Computed values

formula & case & theory & remark & result \\
\hline
a-InZnO (In:Zn = 5:1) & In atom (bonded to 6 O at 2.11 to 2.44 Å), defect-free, melt-quenched sample 4 & LAK on r2SCAN geometries & such values missed their lab check, which had only other elements; a learned potential made the glass & quadrupole coupling C_Q of ¹¹⁵In 165 MHz \\
amorphous In-Ga oxide (In:Ga = 1:1) & In atom (with a share of the trapped electrons; neighbours O at 2.09, 2.11, 2.16 and 2.56 Å; nearest metal In at 2.79 Å; 4.7 Å from the defect) at interstitial H (charge -1; as a hydroxyl; nearest metals Ga at 2.6 Å, In at 2.7 Å, In at 2.9 Å, In at 2.9 Å and Ga at 2.9 Å) & HSE06 on r2SCAN geometries & such values missed their lab check, which had only other elements; a learned potential made the glass; metals trap two of the electrons, and in HSE06 such forms are almost never as stable as charge +1 & quadrupole coupling C_Q of ¹¹⁵In 144 MHz; field-gradient asymmetry η 0.47 \\
a-InGaO (In:Ga = 2:1) & In atom (bonded to 6 O; 2.55 Å from the defect) at interstitial H (charge +1; as a hydroxyl; nearest metals In at 2.5 Å, In at 2.6 Å, In at 2.8 Å, Ga at 2.8 Å and In at 3.1 Å) & LAK on r2SCAN geometries & such values missed their lab check, which had only other elements; a learned potential made the glass & quadrupole coupling C_Q of ¹¹⁵In 110 MHz \\
a-InGaO (In:Ga = 3:1) & In atom (bonded to 6 O; 2.93 Å from the defect) at interstitial H (charge -1; as a hydroxyl; nearest metals In at 2.3 Å, In at 2.4 Å, In at 2.7 Å, In at 2.9 Å and In at 2.9 Å) & LAK on r2SCAN geometries & such values missed their lab check, which had only other elements; a learned potential made the glass; metals trap two of the electrons, and in HSE06 such forms are almost never as stable as charge +1 & quadrupole coupling C_Q of ¹¹⁵In 228 MHz \\